Simulation summary

Within rev-vdW-DF2, B_ad on the Al/Ni-terminated (110) facet of NiAl is found to have a shortest bond from adsorbate B to surface Ni of 1.87 Å and a shortest bond from adsorbate B to surface Al of 2.15 Å.